First-principles data

- YInGa4N6 (Cm): GFN1-xTB (tight binding) wavenumber of the lowest-lying optical phonon at the Brillouin zone centre (negative if imaginary) 68.82 cm⁻¹
- B2 AlNi (Pm-3m), under biaxial strain of +1% in the (001) plane: PBEsol wavenumber of the lowest-lying optical phonon at the Brillouin zone centre (negative if imaginary) 298.9 cm⁻¹